At the PBEsol level, the band of the rock of CH3 bonded to N (mixed with the antisymmetric deformation of CH3 bonded to N; the highest in wavenumber of 3 such; 2 modes per cell) at the reacting site after the step O-Mo(NMe2)3* → O-MoH(NMe2)2* + MeN=CH2 (earlier: Mo(NMe2)4 binds at O-H and loses NMe2 as HNMe2) on Q³ α-cristobalite SiO2(101) surface (4.9 SiOH nm⁻²) (A_cell = 1.6 nm²) (remark: not checked against measurements; the product may have lower forms; rough, from few k-points) shows an IR intensity per cell summed over both in-plane directions of 4.0 km/mol.